First-principles data

crystal, symmetry, theory, cell volume per atom [Å³/atom]
Ag5Zn2Ga4, C2/m, r2SCAN, 17